First-principles data

At the PBE+D3(BJ) level, a sheet of Sn3SSe5 (Cm) (1 layer) (remark: doubtful) shows an ionization energy of 5.94 eV.

At the HSE06@PBE level, the (11-20) surface of Zn3SSe2 (P3m1) (8.0 Å film) shows an ionization energy of 6.57 eV.

At the GGA-PBEsol level, a (101̄0)-oriented surface of Cs₂MgCdBr₆ (P3̄m1) (13.1 Å film) shows an ionization energy of 5.82 eV.

At the RPBE level, the (100) surface of SiO2 (Pna21) (5.1 Å film) shows an ionization energy of 8.26 eV. In experiments on SiO2 (amorphous), the ionisation energy is 9.4 eV.

At the r²SCAN level, a sheet of GeBi₂Te₄ (R3m) (2 layers) (remark: doubtful: the k-points may have missed a band edge, or a crossing of bands) shows an ionization energy of 4.35 eV.

According to HSE06@PBE, the (010) surface of Ge5STe4 (Cm) (6.1 Å film) has an ionization energy of 4.91 eV.

According to PBE0@PBE, a (001)-oriented surface of scheelite-type AgReO₄ (11.6 Å film) has an ionization energy of 8.89 eV.

According to GGA-PBE, the (10-11) surface of rhombohedral Al4C3 (R-3m) (11.5 Å film) has an ionization energy of 4.28 eV.

At the PBE+D3 level, a sheet of In2TeSe (Cm) (2 layers) (remark: doubtful) shows an ionization energy of 5.18 eV.

According to GGA-PBEsol, a (001)-oriented surface of cassiterite (SnO₂) (4.8 Å film) has an ionization energy of 6.25 eV. As measured, SnO2 (P42/mnm) has an ionisation energy of 7.9 eV (valence band maximum relative to vacuum).

According to HSE06@PBE, the (010) surface of SnGe4STe4 (Cm) (8.4 Å film) has an ionization energy of 5.05 eV.

According to r2SCAN+D3(BJ), a (100)-oriented surface of Cd₃SSe₂ (I4̄m2) (8.6 Å film) has an ionization energy of 6.04 eV.